{"formula": "ScAlCrTiO6", "sg": "No. 1", "xc": "r2SCAN+U", "highest magnetic moment on any atom [Bohr magnetons]": 2.44, "magnetization [T]": 0.00, "energy of the lowest non-ferromagnetic order relative to the ferromagnetic state [meV per magnetic atom]": -11.8}